According to r²SCAN+rVV10, the As_2O≡Ga• defect near the interface of Al2O3 on cation-ended In0.5Ga0.5As(001) (0.5 Å into the In0.5Ga0.5As from interface 2, the lower cation-terminated (001) face of In0.5Ga0.5As against Al2O3, total charge 0, reaction: Ga-H + H′2 → Ga-H′ + HH′) (remark: one path at one site in one model; the reactants have a lower arrangement; not checked against measurements) has an energy of the initial state relative to the neutral passivated site alone and H2 in the gas of 0.55 eV.
According to ωB97X-D3(BJ), gaseous SiH2BrCl has a dipole moment of 1.20 D.
According to HSE06 ΔSCF on r²SCAN+rVV10 geometries, a Pt atom (bonded to 8 C) of intact adsorbed Pt(MeCp)Me3 on bare a-InGaZnO4 surface (adsorbed at a surface density of 0.86 × 10¹⁴ per cm²) (remark: its lab check passed, but had no case like this; one small patch, and a learned potential made the glass; its calibration, in a metal, may not carry over; less sure for a transition metal in a compound) has a core-level Pt 4f7/2 binding energy (from the vacuum level of the adsorbate-free surface, calibrated to one measured line) of 79.74 eV.
At the rev-vdW-DF2 level, Al(EtCp)(CH3) adsorbed on Al/Co-terminated CoAl(110) shows a net Bader charge on the adsorbate of -0.35 e, a work function change on adsorption (one adsorbate per 0.91 nm²) of -0.95 eV and a highest harmonic wavenumber of the adsorbate of 3036 cm-1.
According to harmonic transition-state theory on rev-vdW-DF2, the reaction cyclo[C(C(C)(CH))CHCHCCHCH]* → CHCHC(C(C)(CH))CHCHC* on Ru(10-11) (remark: this method missed its lab check on barriers) has a log10 of the forward rate constant in s⁻¹ (200 °C) of 3.2, a log10 of the forward rate constant in s⁻¹ (300 °C) of 5.0, a log10 of the forward rate constant in s⁻¹ (400 °C) of 6.3 and a log10 of the backward rate constant in s⁻¹ (300 °C) of 0.9.
At the r²SCAN ΔSCF on r²SCAN+rVV10 geometries level, a surface O atom (bonded to H and Si, and to Ta of the adsorbate; donating an H bond to O; level with the adsorbate-free surface's top heavy atom) beside intact adsorbed TaF5 on α-cristobalite SiO2 (101) with silanol number α_OH = 4.9 nm⁻² (single silanols) (adsorbed at a surface density of 0.61 × 10¹⁴ per cm²) (remark: its lab check passed, but had no case like this) shows a core-level O 1s binding energy (from the vacuum level of the adsorbate-free surface, calibrated to one measured line) of 539.77 eV, a core-level O 1s binding-energy shift (relative to the substrate's own line) of 1.80 eV, an initial-state part of the O 1s shift (relative to the substrate's own line) of 1.56 eV and a final-state (screening) part of the O 1s shift (relative to the substrate's own line) of 0.24 eV.
According to DD-r²SCAN, a Ti(i) center in monoclinic hafnium oxide (P2_1/c, No. 14) (N↑ − N↓ equivalent to 0 μB at q = +4 and 1 μB at q = +3) (remark: such barriers missed their lab check, and real ones can be far lower) has a Marcus capture barrier (electron capture at charge +4) of 1.23 eV.
At the ωB97X-D3(BJ) level, the TS of the protolysis Ir(CH2CHCH2)(CO)3(g) + HCOOH(g) → Ir(HCOO)(CO)3(g) + CH3CHCH2(g) (S = 0 pathway) shows a H-C distance (forming bond) of 1.29 Å and a H-C Mayer bond order (forming bond) of 0.59.
According to rev-vdW-DF2//r²SCAN+rVV10, the reaction O-H* + HfCp2Cl2 → O-Hf(C5H5)2Cl* + HCl (HfCp2Cl2 = dichlorobis(cyclopentadienyl)hafnium) on a-Al2O3 slab with 7.2 surface OH per nm² (supercell area of 1.11 nm²) (remark: not checked against measurements; one patch of a glass that a learned potential made; the slab has a lower form) has a reaction energy (from the separated reactants to the adsorbed products) of -0.74 eV, a reaction energy (from the separated reactants to the separated products) of -0.54 eV and a desorption energy of the gaseous product of 0.20 eV.
According to r2SCAN, a S(Si)-O(i) pair in diamond cubic silicon (charge +2, Cs symmetry, local vibrational mode: the highest of 2, an asymmetric Si-O-Si stretch) has an isotope shift of the harmonic wavenumber (¹⁸O in place of ¹⁶O at the defect's O) of -49.8 cm-1 and an isotope shift of the harmonic wavenumber (³⁰Si in place of ²⁸Si at a Si 1.60 Å from the defect's O) of -5.3 cm-1.
At the r2SCAN level, near-interface oxygen vacancy in a-HfO2/a-In3GaZn2O8 (0.0 Å into the amorphous HfO2 from interface 2, total charge +1, reaction: H in the O vacancy → the vacancy + H on a nearby anion) (remark: one path at one site in one model; the products have a lower arrangement; not checked against measurements) shows a reverse barrier of 0.13 eV.
At the HISS level, a Ni(Si) center in 3C-silicon carbide (F-43m, No. 216) (N↑ − N↓ equivalent to 2 μB at q = 0 and 3 μB at q = -1) shows a mass-weighted displacement ΔQ between the charge states (0/-1) of 0.67 amu^½ Å and a largest displacement of an atom between the charge states (0/-1) of 0.05 Å.
According to r²SCAN+rVV10, SiH4 adsorbed on bare anatase TiO2(101) (coverage 0.86 per nm², intact) has a deformation energy of the surface of 0.02 eV, a deformation energy of the adsorbate of 0.02 eV, an interaction energy of the deformed adsorbate and surface of -0.38 eV, a nonlocal dispersion term of the adsorption energy of -0.15 eV, a zero-point energy change on adsorption of 0.05 eV and a highest harmonic wavenumber of the adsorbate of 2271 cm-1.
At the r²SCAN+rVV10 level, one HCl molecule in OSG (SiCOH) with one methyl group per Si atom (modeled as Si22C22O33H66) (remark: not checked against measurements; the glass is a bond-switching model; in some cells a lower path may be missing, or the top is approximate, as no saddle converged, or one of the path's saddles is unconfirmed, so the barrier may be too low) shows a barrier to permeation (highest point of the easiest path through the glass, relative to the free gas, median over 5 cells) of 0.03 eV, a barrier to permeation with zero-point energy (highest point of the easiest path through the glass, relative to the free gas, median over 5 cells) of 0.08 eV, a barrier to diffusion (highest point of the easiest path through the glass, relative to the lowest site, median over 5 cells) of 0.51 eV and a barrier to diffusion with zero-point energy (highest point of the easiest path through the glass, relative to the lowest site, median over 5 cells) of 0.51 eV.
At the scalar-relativistic r²SCAN level, the Zn–Y pair (neutral atoms, isolated) (lowest state found, V(r)/(Z_1Z_2e²/4πε_0r)) (remark: not checked against measurements) shows a screening function (1.2 Å apart) of 0.00392, a screening function (1.3 Å apart) of 0.00284, a screening function (1.4 Å apart) of 0.00207, a screening function (1.5 Å apart) of 0.00152, a screening function (1.6 Å apart) of 0.00112 and a screening function (1.8 Å apart) of 0.000596.
According to ωB97M-V//ωB97X-D3(BJ), the gas-phase dissociation MgCp⁺ → Mg⁺ + Cp (remark: not checked against measurements) has a dissociation energy at 0 K of 2.97 eV.
According to HSE06, a V(N)-H(i) pair in β-silicon nitride (charge -1, spin 1/2, on the N site with 3 Si at a mean 1.74 Å, about C1 symmetry, nucleus: Si with 3 N at 1.79 to 1.82 Å, 2.79 Å from the atom with the most spin) (remark: this charge is never the stable one; the isotropic part lacks core polarization) has an isotropic ²⁹Si hyperfine coupling a of 46.1 MHz and an axial ²⁹Si hyperfine coupling b (A∥ = a + 2b) of -11.6 MHz.
According to transition-state theory on r²SCAN+rVV10, the reaction AlMe2(OiPr) → AlMe(OiPr)* + Me* (AlMe2(OiPr) = isopropoxodimethylaluminium) on Cu (111), bare (0.88 nm² periodic slab, gas held at 10 Pa) (remark: this method missed its lab check on sticking probabilities; the product can fall back, so it assumes a further step that takes 1 s) has a log10 of the net rate per site in s⁻¹, ignoring competing reactions (150 °C) of -1.2, a log10 of the net rate per site in s⁻¹, ignoring competing reactions (250 °C) of -1.2, a log10 of the net rate per site in s⁻¹, ignoring competing reactions (350 °C) of -2.8 and a log10 of the net rate per site in s⁻¹, ignoring competing reactions (450 °C) of -4.4.
At the r2SCAN level, the 34.3° [110] (-6 6 5)/(1 -1 -3) asymmetric tilt grain boundary in CsCl-type RuAl shows a radius of the largest interstitial hole, to the nearest nucleus of 2.15 Å.
At the optB88-vdW//rev-vdW-DF2 level, the reaction Ti(N(CH3)2)2Cl2* → Ti(N(CH3)2)Cl2* + N(CH3)2* on Si-terminated C54-TiSi2(111) precovered with 17.6 Si per nm² (A = 1.36 nm²) (remark: the same calculation in rev-vdW-DF2 missed its lab check on clean surfaces' barriers; the layer has a lower arrangement that the search missed; the saddle has no imaginary mode on a rigid slab; counts from the reactant's rearranged layer; the search may have missed a lower arrangement of the layer; DFT didn't follow the whole path; it binds differently on the clean surface) shows an energy of the transition state less that on the clean surface, both relative to the gas of 0.60 eV.
According to B2GP-PLYP-D3(BJ)//ωB97X-D3(BJ), gaseous PH2I (name: iodophosphine) has a vertical ionization energy of 9.27 eV.
According to binary-encounter-Bethe (BEB) theory on Hartree-Fock orbitals with an ωB97M-V threshold, gaseous As(OH)3 (name: trihydroxyarsine) (remark: not checked against measurements) has a total electron-impact ionization cross section at 12 eV of 0.138 Å², a total electron-impact ionization cross section at 15 eV of 0.589 Å², a total electron-impact ionization cross section at 20 eV of 2.03 Å², a total electron-impact ionization cross section at 30 eV of 4.63 Å², a total electron-impact ionization cross section at 50 eV of 7.12 Å² and a total electron-impact ionization cross section at 70 eV of 7.96 Å².
At the vdW-DF2 level, TiCl4 adsorbed on the clean Nb(110) surface (not dissociated, surface concentration 0.81E14 cm-2) shows a shortest bond from adsorbate Ti to surface Nb of 2.69 Å.
At the HSE06 on r²SCAN+rVV10 geometries level, an unsupported 7-cation-layer (010) slab cleaved from ferroelectric o-ZrO2 (Pca21) (polar c axis, bare surfaces) (remark: this method missed its lab check; the k-mesh can miss a band edge) shows an ionisation energy (from the bulk band edge, face with the higher vacuum level) of 8.44 eV and an ionisation energy (from the bulk band edge, face with the lower vacuum level) of 8.32 eV.